Computed values

* α-cristobalite SiO2(101) with a single-silanol density of 4.9 nm⁻², reaction O-SiH(NMe2)2* + glycol → O-SiH(NMe2)(OCH2CH2OH)* + HNMe2 (co-reactant's ligand exchange; following O-H* + SiH(NMe2)3 → O-SiH(NMe2)2* + HNMe2; the grafted Si is bonded to one O of the surface), A_cell = 1.63 nm²: rev-vdW-DF2//r2SCAN+rVV10 (remark: r2SCAN+rVV10 missed its lab check on barriers) activation barrier (from the adsorbed state) 0.80 eV, transition-state energy (relative to the separated reactants) -0.21 eV, reverse barrier (from the adsorbed products) 1.08 eV